Simulation summary

Calculations on an H atom (of a hydroxyl; nearest O at 0.989 and 1.89 Å; its O has Ga at 2.12 Å (which has 5 O), In at 2.23 Å (5 O), In at 2.25 Å (5 O)) at interstitial H (charge +1; as a hydroxyl; nearest metals In at 2.4 Å, Ga at 2.6 Å, In at 2.7 Å, In at 2.9 Å and Ga at 3.2 Å) in amorphous In-Ga oxide (In:Ga = 3:1) with r²SCAN (remark: such values missed their lab check, which had only other elements; a learned potential made the glass) yield a ²H NMR quadrupolar coupling parameter C_Q of 0.229 MHz and an asymmetry parameter of the nuclear quadrupole interaction of 0.03. Calculations on an H atom (of a hydroxyl; nearest O at 0.979 and 1.97 Å; its O has In at 2.13 Å (which has 5 O), In at 2.19 Å (6 O)) at interstitial H (charge +1; as a hydroxyl; nearest metals Zn at 2.3 Å, In at 2.5 Å, In at 2.6 Å, Ga at 2.8 Å and Zn at 3.0 Å) in amorphous-phase InGaZnO4 with LAK on r²SCAN geometries (remark: such values missed their lab check, which had only other elements; a learned potential made the glass) yield a ²H NMR quadrupolar coupling parameter C_Q of 0.251 MHz and an asymmetry parameter of the nuclear quadrupole interaction of 0.09. Calculations on an H atom (of a hydroxyl; nearest O at 1.009 and 1.59 Å; its O has Zn at 2.02 Å (which has 4 O), In at 2.10 Å (4 O), Zn at 2.34 Å (5 O)) at interstitial H (charge -1; as a hydroxyl; nearest metals In at 2.5 Å, Zn at 2.7 Å, Zn at 2.7 Å, Zn at 2.7 Å and Zn at 2.7 Å) in amorphous In-Ga-Zn oxide (In:Ga:Zn = 1:1:4) with r²SCAN (remark: such values missed their lab check, which had only other elements; a learned potential made the glass; metals trap two of the electrons, and in HSE06 such forms are almost never as stable as charge +1; includes a lasting rearrangement of the glass) yield a ²H NMR quadrupolar coupling parameter C_Q of 0.174 MHz and an asymmetry parameter of the nuclear quadrupole interaction of 0.09. Calculations on an H atom (neighbours In at 1.77 Å (which has 4 O), In at 2.08 Å (5 O); nearest O at 2.47 and 2.48 Å; H at 2.09 Å) at an O vacancy holding two H (charge 0; as two H on metals; the missing O was bonded to 3 In and 1 Zn; nearest metals In at 2.1 Å, Zn at 2.1 Å, In at 2.2 Å, In at 2.6 Å and Zn at 2.9 Å) in amorphous indium-zinc oxide (1:3 In:Zn) with HSE06 on r²SCAN geometries (remark: such values missed their lab check, which had only other elements; a learned potential made the glass) yield a ²H NMR quadrupolar coupling parameter C_Q of 0.051 MHz and an asymmetry parameter of the nuclear quadrupole interaction of 0.66. Calculations on an H atom (of a hydroxyl; nearest O at 1.031 and 1.49 Å; its O has Zn at 1.96 Å (which has 4 O), Zn at 2.03 Å (5 O), Zn at 2.04 Å (4 O)) at interstitial H (charge -1; as a hydroxyl; nearest metals Zn at 2.5 Å, Zn at 2.6 Å, Zn at 2.7 Å, In at 2.8 Å and Zn at 3.0 Å) in amorphous indium-zinc oxide (1:1 In:Zn) with LAK on r²SCAN geometries (remark: such values missed their lab check, which had only other elements; a learned potential made the glass; it may ionize in a larger cell; metals trap two of the electrons, and in HSE06 such forms are almost never as stable as charge +1; includes a lasting rearrangement of the glass) yield a ²H NMR quadrupolar coupling parameter C_Q of 0.127 MHz and an asymmetry parameter of the nuclear quadrupole interaction of 0.06. With LAK on r²SCAN geometries, we obtain for an H atom (of a hydroxyl; nearest O at 0.972 and 2.37 Å; its O has Ga at 1.96 Å (which has 4 O), In at 2.28 Å (5 O), In at 2.35 Å (5 O)) at interstitial H (charge +1; as a hydroxyl; nearest metals Ga at 2.4 Å, In at 2.7 Å, In at 2.7 Å, Ga at 2.9 Å and Ga at 3.1 Å) in amorphous In-Ga-Zn oxide (In:Ga:Zn = 4:1:1) (remark: such values missed their lab check, which had only other elements; a learned potential made the glass) a ²H NMR quadrupolar coupling parameter C_Q of 0.283 MHz and an asymmetry parameter of the nuclear quadrupole interaction of 0.05. With LAK on r²SCAN geometries, we obtain for an H atom (neighbours Ga at 1.57 Å (which has 3 O), Zn at 1.75 Å (4 O); nearest O at 2.31 and 2.47 Å) at an O vacancy holding one H (charge -1; as H on metal; the missing O was bonded to 1 Ga and 3 Zn; nearest metals Zn at 1.4 Å, Zn at 1.4 Å, Zn at 1.6 Å, Zn at 3.4 Å and Zn at 3.4 Å) in a-In–Ga–Zn–O with cation ratio In:Ga:Zn = 1:3:6 (remark: such values missed their lab check, which had only other elements; a learned potential made the glass; metals trap two of the electrons, and in HSE06 such forms are almost never as stable as charge +1) a ²H NMR quadrupolar coupling parameter C_Q of 0.099 MHz and an asymmetry parameter of the nuclear quadrupole interaction of 0.15. With LAK on r²SCAN geometries, we obtain for an H atom (of a hydroxyl; nearest O at 1.002 and 1.64 Å; its O has In at 2.12 Å (which has 6 O), In at 2.27 Å (5 O), In at 2.31 Å (6 O)) at interstitial H (charge +1; as a hydroxyl; nearest metals In at 2.7 Å, In at 2.7 Å, In at 2.8 Å, In at 2.8 Å and In at 2.9 Å) in a-In–Ga–Zn–O with cation ratio In:Ga:Zn = 10:1:1 (remark: such values missed their lab check, which had only other elements; a learned potential made the glass) a ²H NMR quadrupolar coupling parameter C_Q of 0.185 MHz and an asymmetry parameter of the nuclear quadrupole interaction of 0.02. Calculations on an H atom (of a hydroxyl; nearest O at 0.974 and 2.10 Å; its O has In at 2.18 Å (which has 6 O), In at 2.35 Å (6 O), In at 2.36 Å (6 O)) at interstitial H (charge +1; as a hydroxyl; nearest metals In at 2.7 Å, In at 2.8 Å, In at 2.9 Å, In at 2.9 Å and In at 3.0 Å) in a-In–Ga–Zn–O with cation ratio In:Ga:Zn = 2:3:1 with LAK on r²SCAN geometries (remark: such values missed their lab check, which had only other elements; a learned potential made the glass) yield a ²H NMR quadrupolar coupling parameter C_Q of 0.273 MHz and an asymmetry parameter of the nuclear quadrupole interaction of 0.07. Calculations on an H atom (neighbours Zn at 1.70 Å (which has 3 O), Zn at 1.71 Å (3 O); nearest O at 2.70 and 2.88 Å) at an O vacancy holding one H (charge +1; as H on metal; the missing O was bonded to 1 In, 1 Ga and 2 Zn; nearest metals Zn at 1.8 Å, Zn at 2.1 Å, In at 2.5 Å, Ga at 2.9 Å and Zn at 3.4 Å) in amorphous In-Ga-Zn oxide (In:Ga:Zn = 4:2:3) with r²SCAN (remark: such values missed their lab check, which had only other elements; a learned potential made the glass) yield a ²H NMR quadrupolar coupling parameter C_Q of 0.079 MHz and an asymmetry parameter of the nuclear quadrupole interaction of 0.05. Calculations on an H atom (of a hydroxyl; nearest O at 0.991 and 1.77 Å; its O has In at 2.17 Å (which has 5 O), In at 2.19 Å (6 O)) at interstitial H (charge +1; as a hydroxyl; nearest metals In at 2.4 Å, In at 2.7 Å, In at 2.8 Å, In at 2.9 Å and In at 3.3 Å) in amorphous indium-zinc oxide (2:1 In:Zn) with LAK on r²SCAN geometries (remark: such values missed their lab check, which had only other elements; a learned potential made the glass) yield a ²H NMR quadrupolar coupling parameter C_Q of 0.218 MHz and an asymmetry parameter of the nuclear quadrupole interaction of 0.10. With HSE06 on r²SCAN geometries, we obtain for an H atom (neighbours Ga at 1.72 Å (which has 4 O), In at 2.01 Å (4 O); nearest O at 2.48 and 2.56 Å) at an O vacancy holding one H (charge +1; as H on metal; the missing O was bonded to 1 In and 2 Ga; nearest metals Ga at 2.1 Å, Ga at 2.5 Å, In at 3.1 Å, Ga at 3.2 Å and Ga at 3.6 Å) in amorphous indium-gallium oxide (2:1 In:Ga) (remark: such values missed their lab check, which had only other elements; a learned potential made the glass) a ²H NMR quadrupolar coupling parameter C_Q of 0.061 MHz and an asymmetry parameter of the nuclear quadrupole interaction of 0.18. With HSE06 on r²SCAN geometries, we obtain for an H atom (neighbours Ga at 1.68 Å (which has 4 O), Ga at 1.97 Å (5 O); nearest O at 2.40 and 2.46 Å) at interstitial H (charge -1; as H on metal; nearest metals Ga at 1.7 Å, Ga at 2.0 Å, Ga at 2.5 Å, Zn at 2.9 Å and Ga at 3.1 Å) in amorphous gallium-zinc oxide (5:1 Ga:Zn) (remark: such values missed their lab check, which had only other elements; a learned potential made the glass; usually not the lowest form at this charge) a ²H NMR quadrupolar coupling parameter C_Q of 0.048 MHz and an asymmetry parameter of the nuclear quadrupole interaction of 0.62. With HSE06 on r²SCAN geometries, we obtain for an H atom (of a hydroxyl; nearest O at 0.972 and 2.16 Å; its O has Zn at 2.00 Å (which has 4 O), Zn at 2.11 Å (4 O), Zn at 2.14 Å (4 O)) at interstitial H (charge +1; as a hydroxyl; nearest metals Zn at 2.4 Å, Zn at 2.5 Å, Zn at 2.5 Å, Zn at 2.6 Å and Zn at 2.6 Å) in amorphous gallium-zinc oxide (1:5 Ga:Zn) (remark: such values missed their lab check, which had only other elements; a learned potential made the glass) a ²H NMR quadrupolar coupling parameter C_Q of 0.281 MHz and an asymmetry parameter of the nuclear quadrupole interaction of 0.02. Calculations on an H atom (neighbours Zn at 1.70 Å (which has 3 O), Zn at 1.71 Å (3 O); nearest O at 2.87 and 2.87 Å) at an O vacancy holding one H (charge +1; as H on metal; the missing O was bonded to 1 Ga and 3 Zn; nearest metals Zn at 1.7 Å, Zn at 1.9 Å, Zn at 2.1 Å, Ga at 2.7 Å and In at 3.5 Å) in a-In–Ga–Zn–O with cation ratio In:Ga:Zn = 1:2:1 with r²SCAN (remark: such values missed their lab check, which had only other elements; a learned potential made the glass) yield a ²H NMR quadrupolar coupling parameter C_Q of 0.048 MHz and an asymmetry parameter of the nuclear quadrupole interaction of 0.71. With r²SCAN, we obtain for an H atom (neighbours Zn at 1.70 Å (which has 3 O), Zn at 1.92 Å (3 O), Ga at 2.00 Å (4 O); nearest O at 2.57 and 2.68 Å) at an O vacancy holding two H (charge +2; as one H on metal and a hydroxyl; the missing O was bonded to 1 In, 1 Ga and 2 Zn; nearest metals Zn at 1.7 Å, Ga at 2.0 Å, Zn at 2.1 Å, In at 3.0 Å and Ga at 3.4 Å) in a-In–Ga–Zn–O with cation ratio In:Ga:Zn = 3:1:2 (remark: such values missed their lab check, which had only other elements; a learned potential made the glass; includes a lasting rearrangement of the glass) a ²H NMR quadrupolar coupling parameter C_Q of 0.043 MHz and an asymmetry parameter of the nuclear quadrupole interaction of 0.87. Calculations on an H atom (of a hydroxyl; nearest O at 0.970 and 2.67 Å; its O has Ga at 1.99 Å (which has 5 O), Ga at 2.00 Å (4 O), In at 2.44 Å (6 O)) at interstitial H (charge +1; as a hydroxyl; nearest metals Ga at 2.5 Å, Ga at 2.6 Å, In at 2.9 Å, In at 3.3 Å and Zn at 3.5 Å) in a-In–Ga–Zn–O with cation ratio In:Ga:Zn = 1:3:2 with LAK on r²SCAN geometries (remark: such values missed their lab check, which had only other elements; a learned potential made the glass) yield a ²H NMR quadrupolar coupling parameter C_Q of 0.291 MHz and an asymmetry parameter of the nuclear quadrupole interaction of 0.03. With r²SCAN, we obtain for an H atom (neighbours Zn at 1.72 Å (which has 4 O), Zn at 1.81 Å (5 O), In at 2.07 Å (5 O); nearest O at 2.43 and 2.49 Å) at interstitial H (charge -1; as H on metal; nearest metals Zn at 1.7 Å, Zn at 1.8 Å, In at 2.1 Å, In at 3.1 Å and In at 3.3 Å) in a-In–Ga–Zn–O with cation ratio In:Ga:Zn = 2:1:1 (remark: such values missed their lab check, which had only other elements; a learned potential made the glass; usually not the lowest form at this charge) a ²H NMR quadrupolar coupling parameter C_Q of -0.041 MHz and an asymmetry parameter of the nuclear quadrupole interaction of 0.18. With LAK on r²SCAN geometries, we obtain for an H atom (neighbours Ga at 1.58 Å (which has 4 O); nearest O at 2.69 and 2.77 Å) at an O vacancy holding one H (charge +1; as H on metal; the missing O was bonded to 1 In and 2 Ga; nearest metals Ga at 1.9 Å, In at 2.5 Å, Ga at 2.9 Å, Ga at 2.9 Å and Ga at 3.3 Å) in amorphous In-Ga-Zn oxide (In:Ga:Zn = 1:4:1) (remark: such values missed their lab check, which had only other elements; a learned potential made the glass) a ²H NMR quadrupolar coupling parameter C_Q of 0.076 MHz and an asymmetry parameter of the nuclear quadrupole interaction of 0.07. Calculations on an H atom (neighbours In at 1.93 Å (which has 5 O), In at 1.97 Å (5 O); nearest O at 2.66 and 2.67 Å) at an O vacancy holding one H (charge +1; as H on metal; the missing O was bonded to 2 In and 2 Ga; nearest metals Ga at 2.1 Å, In at 2.2 Å, In at 2.2 Å, Ga at 2.4 Å and In at 3.5 Å) in a-In–Ga–Zn–O with cation ratio In:Ga:Zn = 3:2:1 with r²SCAN (remark: such values missed their lab check, which had only other elements; a learned potential made the glass; the sign means little, as η is near 1) yield a ²H NMR quadrupolar coupling parameter C_Q of 0.031 MHz and an asymmetry parameter of the nuclear quadrupole interaction of 0.89. With HSE06 on r²SCAN geometries, we obtain for an H atom (of a hydroxyl; nearest O at 1.008 and 1.52 Å; its O has Ga at 1.85 Å (which has 4 O), Ga at 1.94 Å (5 O)) at interstitial H (charge +1; as a hydroxyl; nearest metals Ga at 2.2 Å, Ga at 2.3 Å, Ga at 2.6 Å, Ga at 2.9 Å and Ga at 2.9 Å) in amorphous Ga2O3 (remark: such values missed their lab check, which had only other elements; a learned potential made the glass; includes a lasting rearrangement of the glass) a ²H NMR quadrupolar coupling parameter C_Q of 0.173 MHz and an asymmetry parameter of the nuclear quadrupole interaction of 0.10. With LAK on r²SCAN geometries, we obtain for an H atom (of a hydroxyl; nearest O at 1.003 and 1.61 Å; its O has In at 2.10 Å (which has 6 O), Zn at 2.15 Å (5 O), In at 2.38 Å (5 O)) at an O vacancy holding two H (charge +2; as one H on metal and a hydroxyl; the missing O was bonded to 2 In and 2 Zn; nearest metals In at 2.2 Å, In at 2.6 Å, Zn at 2.7 Å, Zn at 3.0 Å and In at 3.8 Å) in a-In–Ga–Zn–O with cation ratio In:Ga:Zn = 2:1:2 (remark: such values missed their lab check, which had only other elements; a learned potential made the glass; the structure isn't a minimum in HSE06) a ²H NMR quadrupolar coupling parameter C_Q of 0.180 MHz and an asymmetry parameter of the nuclear quadrupole interaction of 0.02. With r²SCAN, we obtain for an H atom (neighbours Ga at 1.74 Å (which has 4 O), In at 2.25 Å (5 O), In at 2.36 Å (5 O); nearest O at 2.56 and 2.66 Å) at an O vacancy holding one H (charge +1; as H on metal; the missing O was bonded to 3 In and 1 Ga; nearest metals Ga at 1.8 Å, In at 2.2 Å, In at 2.3 Å, In at 2.3 Å and In at 3.4 Å) in a-In–Ga–Zn–O with cation ratio In:Ga:Zn = 5:1:3 (remark: such values missed their lab check, which had only other elements; a learned potential made the glass) a ²H NMR quadrupolar coupling parameter C_Q of 0.043 MHz and an asymmetry parameter of the nuclear quadrupole interaction of 0.15. Calculations on an H atom (neighbours Zn at 1.62 Å (which has 3 O), In at 2.04 Å (5 O); nearest O at 2.71 and 2.83 Å) at interstitial H (charge -1; as H on metal; nearest metals Zn at 1.6 Å, In at 2.0 Å, Zn at 3.0 Å, Ga at 3.1 Å and Zn at 3.2 Å) in a-In–Ga–Zn–O with cation ratio In:Ga:Zn = 5:1:6 with HSE06 on r²SCAN geometries (remark: such values missed their lab check, which had only other elements; a learned potential made the glass; usually not the lowest form at this charge) yield a ²H NMR quadrupolar coupling parameter C_Q of 0.071 MHz and an asymmetry parameter of the nuclear quadrupole interaction of 0.14. With r²SCAN, we obtain for an H atom (of a hydroxyl; nearest O at 0.968 and 2.60 Å; its O has Ga at 1.91 Å (which has 4 O), Zn at 2.00 Å (4 O)) at interstitial H (charge +1; as a hydroxyl; nearest metals Ga at 2.4 Å, Zn at 2.5 Å, Ga at 3.2 Å, In at 3.3 Å and In at 3.6 Å) in a-In–Ga–Zn–O with cation ratio In:Ga:Zn = 1:1:2 (remark: such values missed their lab check, which had only other elements; a learned potential made the glass) a ²H NMR quadrupolar coupling parameter C_Q of 0.296 MHz and an asymmetry parameter of the nuclear quadrupole interaction of 0.06. Calculations on an H atom (of a hydroxyl; nearest O at 1.010 and 1.56 Å; its O has Zn at 1.99 Å (which has 4 O), In at 2.17 Å (5 O), In at 2.59 Å (6 O)) at interstitial H (charge +1; as a hydroxyl; nearest metals Zn at 2.4 Å, In at 2.6 Å, In at 2.7 Å, Zn at 2.8 Å and Ga at 2.9 Å) in a-In–Ga–Zn–O with cation ratio In:Ga:Zn = 2:2:1 with HSE06 on r²SCAN geometries (remark: such values missed their lab check, which had only other elements; a learned potential made the glass) yield a ²H NMR quadrupolar coupling parameter C_Q of 0.171 MHz and an asymmetry parameter of the nuclear quadrupole interaction of 0.04. With HSE06 on r²SCAN geometries, we obtain for an H atom (neighbours Zn at 1.66 Å (which has 4 O), In at 2.01 Å (5 O); nearest O at 2.66 and 2.69 Å) at an O vacancy holding one H (charge -1; as H on metal; the missing O was bonded to 2 In and 2 Zn; nearest metals Zn at 2.0 Å, In at 2.3 Å, In at 2.4 Å, Ga at 2.5 Å and Zn at 2.6 Å) in a-In–Ga–Zn–O with cation ratio In:Ga:Zn = 3:1:1 (remark: such values missed their lab check, which had only other elements; a learned potential made the glass; it may ionize in a larger cell; metals trap two of the electrons, and in HSE06 such forms are almost never as stable as charge +1) a ²H NMR quadrupolar coupling parameter C_Q of 0.047 MHz and an asymmetry parameter of the nuclear quadrupole interaction of 0.53.